Calculated properties

Ag₂GeSTe₂ (space group Cmc2₁) by PBEsol (remark: without LO-TO splitting) => highest Γ-point phonon frequency 306 cm^-1